Hf₈Cr [No. 139] by r2SCAN -> V/N 21.1 Å³/atom